First-principles data

[scalar-relativistic r²SCAN] an isolated pair of neutral Rb and Tl atoms, lowest electronic state found, the interaction energy over the bare nuclei's repulsion (remark: not checked against measurements): Coulomb screening function at an internuclear distance of 0.8 Å = 0.0127, Coulomb screening function at an internuclear distance of 0.9 Å = 0.00887, Coulomb screening function at an internuclear distance of 1 Å = 0.00624
[scalar-relativistic r²SCAN] an isolated pair of neutral H and Cr atoms, lowest electronic state found, the interaction energy over the bare nuclei's repulsion (remark: not checked against measurements): Coulomb screening function at an internuclear distance of 0.05 Å = 0.704, Coulomb screening function at an internuclear distance of 0.07 Å = 0.627, Coulomb screening function at an internuclear distance of 0.1 Å = 0.532, Coulomb screening function at an internuclear distance of 0.125 Å = 0.471, Coulomb screening function at an internuclear distance of 0.15 Å = 0.422, Coulomb screening function at an internuclear distance of 0.2 Å = 0.344
[scalar-relativistic r²SCAN] pair of neutral Na and Ti atoms in vacuum, pair potential normalized to the Coulomb repulsion of the bare nuclei, lowest electronic state obtained (remark: not checked against measurements; r2SCAN's free Ti atom has a configuration that isn't the lowest in CCSD(T)): Coulomb screening function at an internuclear distance of 0.7 Å = 0.0383, Coulomb screening function at an internuclear distance of 0.8 Å = 0.0289, Coulomb screening function at an internuclear distance of 0.9 Å = 0.0223, Coulomb screening function at an internuclear distance of 1 Å = 0.0169, Coulomb screening function at an internuclear distance of 1.1 Å = 0.0125, Coulomb screening function at an internuclear distance of 1.2 Å = 0.00904
[scalar-relativistic r²SCAN] an isolated pair of neutral Ga and Hf atoms, lowest electronic state found, the interaction energy over the bare nuclei's repulsion (remark: not checked against measurements): Coulomb screening function at an internuclear distance of 0.35 Å = 0.0854, Coulomb screening function at an internuclear distance of 0.4 Å = 0.0657, Coulomb screening function at an internuclear distance of 0.45 Å = 0.0516, Coulomb screening function at an internuclear distance of 0.5 Å = 0.0412, Coulomb screening function at an internuclear distance of 0.6 Å = 0.0264, Coulomb screening function at an internuclear distance of 0.7 Å = 0.0168
[scalar-relativistic r²SCAN] pair of neutral B and In atoms in vacuum, pair potential normalized to the Coulomb repulsion of the bare nuclei, lowest electronic state obtained (remark: not checked against measurements): Coulomb screening function at an internuclear distance of 0.9 Å = 0.0175, Coulomb screening function at an internuclear distance of 1 Å = 0.0126, Coulomb screening function at an internuclear distance of 1.1 Å = 0.00905, Coulomb screening function at an internuclear distance of 1.2 Å = 0.00647, Coulomb screening function at an internuclear distance of 1.3 Å = 0.00450, Coulomb screening function at an internuclear distance of 1.4 Å = 0.00297
[scalar-relativistic r²SCAN] pair of neutral Cl and Rb atoms in vacuum, pair potential normalized to the Coulomb repulsion of the bare nuclei, lowest electronic state obtained (remark: not checked against measurements): Coulomb screening function at an internuclear distance of 1.8 Å = 0.000927, Coulomb screening function at an internuclear distance of 2 Å = -1.92e-05, Coulomb screening function at an internuclear distance of 2.2 Å = -0.000631
[scalar-relativistic r²SCAN] pair of neutral Ag and Ba atoms in vacuum, pair potential normalized to the Coulomb repulsion of the bare nuclei, lowest electronic state obtained (remark: not checked against measurements): Coulomb screening function at an internuclear distance of 2.4 Å = -4.49e-05, Coulomb screening function at an internuclear distance of 2.6 Å = -9.44e-05
[scalar-relativistic r²SCAN] free pair of neutral vanadium atoms, pair potential normalized to the Coulomb repulsion of the bare nuclei, lowest electronic state obtained (remark: not checked against measurements; r2SCAN's free V atom has a configuration that isn't the lowest in CCSD(T)): Coulomb screening function at an internuclear distance of 1.4 Å = 0.000289, Coulomb screening function at an internuclear distance of 1.5 Å = -0.000126, Coulomb screening function at an internuclear distance of 1.6 Å = -0.000298